First-principles data

crystal  case  method  remark  result
Si$_4$O$_5$N$_2$ on (001) silicon  added F atom (bonded to 1 Si at 1.62 Å; 0.6 Å into the Si from the interface) at a regular Si-Si bond with added F (charge 0; spin moment 1 μB; 0.9 Å into the Si from the interface) in a stack  HSE06 ΔSCF  atoms' shifts narrowly missed their lab check; one small model of the interface; the mean of any spin-split line; a bond of the stack has broken  Si-VBM-referenced F 1s binding energy E$_b$ with single-line calibration to experiment 685.22 eV
pristine In$_{0.5}$Ga$_{0.5}$As(110)  F atom (bonded to Ga and In of the surface) of reacted ClF3 (split into Cl (on As and In), F (on Ga), F (on In) and F (on Ga and In)), at a coverage of 0.69/nm²  r²SCAN ΔSCF on r²SCAN+rVV10 geometries  its lab check passed, but had no case like this; the alloy is an ordered stand-in; other products may be lower  F 1s core ionization energy (relative to the vacuum level of the surface with no adsorbate, calibrated using one experimental peak) 688.98 eV
clean anatase TiO$_2$(101)  F atom (bonded to C; one of 4 alike) of intact adsorbed hexafluorobutadiene, at a coverage of 0.86/nm²  HSE06 ΔSCF on r²SCAN+rVV10 geometries  its lab check passed, but had no case like this; at best metastable, as a reacted form is lower  F 1s core ionization energy (relative to the vacuum level of the surface with no adsorbate, calibrated using one experimental peak) 694.53 eV
AlN(0001), with three F for every four top Al atoms  surface F atom (bonded to Al, and to In of the adsorbate; 0.1 Å below the adsorbate-free surface's top heavy atom) beside intact adsorbed InMe3, coverage 1.00 per nm²  PBEsol ΔSCF on r²SCAN+rVV10 geometries  its lab check passed, but had no case like this; the slab has an unscreened polarization field; partly dissociated, with a bond stretched by over 18%; the slab's own field lowers the top's lines by roughly 0.55 eV against the substrate's; at best metastable, as a reacted form is lower; a bond of the surface opens  F 1s core ionization energy (relative to the vacuum level of the surface with no adsorbate, calibrated using one experimental peak) 692.10 eV
bare β-Si3N4(0001)  F atom (in F3W; bonded to W, and to Si of the surface) of the adsorbed product of the step WF5* → WF4* + F* (earlier: WF6 dissociates at its bond to F), coverage 0.67 per nm²  PBEsol ΔSCF on r²SCAN+rVV10 geometries  its lab check passed, but had no case like this; the surface is metastable, as it has a lower form; the product may have lower forms  F 1s core ionization energy (relative to the vacuum level of the surface with no adsorbate, calibrated using one experimental peak) 692.14 eV
bare W(110)  F atom (bonded to 2 W of the surface; one of 2 alike) of the adsorbed product of the step WF5* → WF4* + F* (earlier: WF6 dissociates at its bond to F), coverage 0.88 per nm²  r²SCAN ΔSCF on r²SCAN+rVV10 geometries  its lab check passed, but had no case like this; the product may have lower forms  F 1s binding energy (referenced to the Fermi level, calibrated to one measured line) 684.48 eV
hydroxylated (0001) surface of α-Al$_2$O$_3$ with a bridging OH density of 15.3 nm⁻²  F atom (in F4W; bonded to W; one of 4 alike) of the adsorbed product of the step O-H* + O-WF5* → (O)2WF4* + HF (earlier: WF6 binds at O-H and loses F as HF), at a coverage of 0.73/nm²  r²SCAN ΔSCF on r²SCAN+rVV10 geometries  its lab check passed, but had no case like this; the product may have lower forms  F 1s core ionization energy (relative to the vacuum level of the surface with no adsorbate, calibrated using one experimental peak) 688.84 eV
fluorinated wurtzite ZnO(10-10), with 11.9 F per nm²  surface F atom (bonded to 3 Zn; 3.0 Å below the adsorbate-free surface's top heavy atom; one of 2 alike) beside reacted BCl3 (split into BCl2 (on O) and Cl (on Zn)), coverage 0.75 per nm²  HSE06 ΔSCF on r²SCAN+rVV10 geometries  its lab check passed, but had no case like this; the surface is metastable, as it has a lower form; other products may be lower  F 1s core ionization energy (relative to the vacuum level of the surface with no adsorbate, calibrated using one experimental peak) 691.11 eV